HSE06 hybrid DFT gives an aluminum–boron defect pair (Al_Si–B_Si) in diamond cubic Si (space group Fd-3m) (μ_tot(q = 0) = 0 μB, μ_tot(q = -1) = 1 μB) (remark: such energies were too low in their lab check) a vertical emission energy if radiative (electron capture at charge 0) of 0.95 eV, a vertical photoionization energy (electron release from charge -1) of 1.10 eV and a vertical photoionization energy (hole release from charge 0) of 0.19 eV.
LAK on r2SCAN geometries predicts that an O atom (bonded to 2 In and 2 Zn; 2.97 Å from the defect) at an O vacancy holding two H (charge +2; as one H on metal and a hydroxyl; the missing O was bonded to 1 In, 1 Ga and 2 Zn; nearest metals Ga at 1.9 Å, Zn at 2.0 Å, In at 2.6 Å, Ga at 3.3 Å and Zn at 3.5 Å) in amorphous In-Ga-Zn oxide (In:Ga:Zn = 1:1:4) (remark: such values missed their lab check; a learned potential made the glass; the structure isn't a minimum in HSE06) has a quadrupole coupling C_Q of ¹⁷O of 1.85 MHz.